DFT results

crystal	symmetry	theory	lattice parameter a [Å]	cell parameter along the c axis [Å]	calculated density [g/cm³]	⟨d_NN⟩ [Å]	lattice angle β of the conventional cell [degrees]
C₄H₉Cl₂F₃O₃PSSb	P2₁/c, #14	r2SCAN+D3(BJ)	10.58	12.10	2.177	1.383	114.4